First-principles data

At the PBEsol level, Bi substituting for Mo (site 2 of 6) in Nb2Mo6CN7 in P3m1 (16.7% Bi) shows a DOS within ~0.4 eV of EF of 0.346 states/eV per atom. According to HSE06, Bi substituting for Sb in Au2In2SnSb in P-4m2 (1 in 4) has a DOS within ~0.4 eV of EF of 0.356 states/eV per atom. At the HSEsol level, orthorhombic Sn₃Au₃Sr in Pmmn shows a DOS within ~0.4 eV of EF of 0.292 states/eV per atom. At the vdW-DF2 level, Cu-site Fe (Fe_Cu) (site 1 of 2) in orthorhombic Cu₃Si (tricopper silicide) in Pmmn (1 in 24) shows a DOS within ~0.4 eV of EF of 0.313 states/eV per atom and a spin polarization around the Fermi energy of -7.71 %. According to PBEsol, Ir-site Pt (Pt_Ir) (6-fold site) in monoclinic Pd₂Ir₇La₃ in C2/m (1 in 21) has a DOS within ~0.4 eV of EF of 0.778 states/eV per atom. At the PBEsol level, rhombohedral Nb₂Ta₂HfC₅ in R3̄m shows a DOS within ~0.4 eV of EF of 0.294 states/eV per atom. According to PBEsol, a neutral Ag monovacancy (V_Ag) in tetragonal Sn₂AgGeAs₄ in I4̄2m (32-atom cell) has a DOS within ~0.4 eV of EF of 0.344 states/eV per atom. According to SG4, C-site Ge (Ge_C) (site 1 of 2) in trigonal Nb₅Ta₅C₂N₃ in P3m1 (16.7% Ge) has a DOS within ~0.4 eV of EF of 0.389 states/eV per atom. At the HSE06 level, Pd substituting for Rh (site 2 of 2) in La8Rh5Ag in I-4 (1 in 10) shows a DOS within ~0.4 eV of EF of 0.543 states/eV per atom. At the r2SCAN+rVV10 level, trigonal Mo₃TaSe₆Te₂ in P3m1 shows a DOS within ~0.4 eV of EF of 0.202 states/eV per atom, a spin polarization around the Fermi energy of -4.33 % and a maximum site-projected spin moment of 0.378 Bohr magnetons. At the HISS level, hexagonal Mo₃NbS₄Se₄ in P6̄m2 shows a DOS within ~0.4 eV of EF of 0.168 states/eV per atom. At the LDA level, a neutral Mg monovacancy (V_Mg) in cubic Ni₄LaMg in F4̄3m (24-atom cell) shows a DOS within ~0.4 eV of EF of 0.928 states/eV per atom. At the r2SCAN+D3(BJ) level, Si substituting for Bi (site 2 of 2) in Pd3Bi in Pmma (1 in 8) shows a DOS within ~0.4 eV of EF of 0.512 states/eV per atom. According to r2SCAN, a neutral Ge monovacancy (V_Ge) in orthorhombic MgYbGe in Pnma (24-atom cell) (remark: doubtful) has a DOS within ~0.4 eV of EF of 4.168 states/eV per atom. At the HSE06 level, monoclinic ordered LaP₀.₈Sb₀.₂ in C2/m shows a DOS within ~0.4 eV of EF of 0.077 states/eV per atom. At the SOGGA level, a neutral Ga monovacancy (V_Ga) (next to 8 Ga, 2 Hf and 2 Sc) in tetragonal Ga₆HfSc in P4/mmm (32-atom cell) (remark: doubtful) shows a DOS within ~0.4 eV of EF of 0.332 states/eV per atom. According to PBEsol, As-site Sn (Sn_As) (next to 6 In) in orthorhombic AlIn₅As₃Sb₃ in Amm2 (1 in 12) has a DOS within ~0.4 eV of EF of 0.372 states/eV per atom. At the WC level, tetragonal Al₃Ga₄ZnCa₂ in P4̄m2 shows a DOS within ~0.4 eV of EF of 0.222 states/eV per atom. At the mBEEF level, a neutral As vacancy in Sc4BiAsSe2 in P2/m (32-atom cell) shows a DOS within ~0.4 eV of EF of 0.501 states/eV per atom. At the SG4 level, hexagonal ZnHf₄C₂Sb in P6̄m2 shows a DOS within ~0.4 eV of EF of 0.482 states/eV per atom. At the r2SCAN level, Ge substituting for Ga in Mn2Ir2Co2GaSi in P-4m2 (1 in 4) shows a DOS within ~0.4 eV of EF of 0.349 states/eV per atom, a spin polarization around the Fermi energy of 61.51 %, a net spin magnetic moment per cell of 37.4 Bohr magnetons and a maximum site-projected spin moment of 3.542 Bohr magnetons. According to SOGGA, Ga-site In (In_Ga) (site 1 of 3) in rhombohedral GaFe in R3̄m (1 in 13) has a DOS within ~0.4 eV of EF of 0.740 states/eV per atom, a spin polarization around the Fermi energy of -42.74 %, a net spin magnetic moment per cell of 26.6 Bohr magnetons and a maximum site-projected spin moment of 2.312 Bohr magnetons. At the r2SCAN level, a neutral La-on-Cu antisite in MgLaCu2Ga2 in C2/m (24-atom cell) shows a DOS within ~0.4 eV of EF of 0.457 states/eV per atom. According to LDA, Nb substituting for Hf (13-fold site) in Hf6CoZn2 in P-62m (16.7% Nb) has a DOS within ~0.4 eV of EF of 1.108 states/eV per atom. At the r2SCAN level, a neutral Se monovacancy (v_Se) (site 4 of 4) in a sheet of V₃WSe₈ (36-atom cell) shows a DOS within ~0.4 eV of EF of 0.318 states/eV per atom, a spin polarization around the Fermi energy of -5.59 %, a net spin magnetic moment per cell of 6.846 Bohr magnetons and a maximum site-projected spin moment of 0.996 Bohr magnetons. At the PBEsol level, Cu-site Al (Al_Cu) in cubic potassium copper trifluoride (1 in 7) shows a DOS within ~0.4 eV of EF of 0.291 states/eV per atom. At the HSE06 level, In substituting for Si in Hf5Si3 in P63/mcm (1 in 12) shows a DOS within ~0.4 eV of EF of 0.360 states/eV per atom. According to LAK, tetragonal Ta₄VHfSi₄ in P4/m has a DOS within ~0.4 eV of EF of 0.471 states/eV per atom. According to r2SCAN, monoclinic Ni₂PdSe₂ in C2/m has a DOS within ~0.4 eV of EF of 0.708 states/eV per atom. According to GAM, tetragonal Zn₂Rh₂NbHf₇ in P4mm (middle pair) has a DOS within ~0.4 eV of EF of 0.666 states/eV per atom. At the OFR2 level, Zr-site Nb (Nb_Zr) in tetragonal CuNiZrSi₂ in I4̄m2 (1 in 5) shows a DOS within ~0.4 eV of EF of 0.295 states/eV per atom. According to rVV10, Ta-site Na (Na_Ta) in 1T-tantalum(IV) sulfide in P3̄m1 (25% Na) has a DOS within ~0.4 eV of EF of 0.285 states/eV per atom.